First-principles data

formula  functional  separation work [J m⁻²]  minimum interfacial distance [angstrom]  interface dipole barrier [eV]
Fm-3m BaO(100) on C2/m As2Te3(001), fit 2  r²SCAN+rVV10  0.574  1.78  -2.00